Calculations on anatase titanium dioxide with revPBE yield a lowest optical phonon frequency at Γ (imaginary shown as negative) of 83.23 cm-1.